| Compound | Symmetry | System | Method | Result |
|---|---|---|---|---|
| CoCu3 | P4/mmm | - | DFT (LDA) | net magnetization 0.38 Bohr magnetons per atom |
| SnSSe | - | sheet, +2.4% uniaxial strain along the shortest lattice vector, other dimensions fixed | MACE-MPA-0+D3(BJ) (machine-learned potential) | total energy per atom referenced to zero strain 4.509 meV/atom; 2D uniaxial stress σ (positive in tension) 1.441 N/m |
| CdI2-type tin diselenide | - | +1.5% uniaxial strain parallel to [11̄00] | PBE+D3(BJ) | lowest q = 0 optical phonon frequency ν_opt (minus sign if imaginary) 123.8 cm⁻¹ |
| LaIrP | #109 | - | SCAN | density of states N(E) averaged over approximately EF ± 0.2 eV 0.623 states/eV per atom |